Rb2Mn8Se9 (No. 12) / GGA-PBE / max. atomic moment 3.72 μB / saturation magnetic polarisation Js 0.00 T / lowest energy among non-FM spin configurations, referenced to FM -543 meV per magnetic atom
Ni3S2Br2 (No. 186) / r²SCAN+rVV10 / max. atomic moment 1.38 μB / saturation magnetic polarisation Js 0.00 T
Y3CBr3 (No. 148) / r²SCAN+rVV10 (remark: the magnetic order is undecided) / max. atomic moment 0.06 μB / saturation magnetic polarisation Js 0.04 T / abs((N_↑ − N_↓)/(N_↑ + N_↓)) at EF 7 % / lowest energy among non-FM spin configurations, referenced to FM 2 meV per magnetic atom
VReF6 (No. 148) / GGA-PBE / max. atomic moment 1.96 μB / saturation magnetic polarisation Js 0.00 T
Ni9O10 (No. 2) / r²SCAN+U / max. atomic moment 1.66 μB / lowest energy among non-FM spin configurations, referenced to FM -67.3 meV per magnetic atom
LiCo3O6 (No. 12) / r²SCAN+U / max. atomic moment 1.04 μB / saturation magnetic polarisation Js 0.00 T / lowest energy among non-FM spin configurations, referenced to FM -19 meV per magnetic atom
CeRhSi2 (No. 63) / r²SCAN / max. atomic moment 0.76 μB / abs((N_↑ − N_↓)/(N_↑ + N_↓)) at EF 54 %
Ca2Fe3As4 (No. 13) / r²SCAN / max. atomic moment 2.66 μB / saturation magnetic polarisation Js 0.16 T / abs((N_↑ − N_↓)/(N_↑ + N_↓)) at EF 26 % / lowest energy among non-FM spin configurations, referenced to FM -95 meV per magnetic atom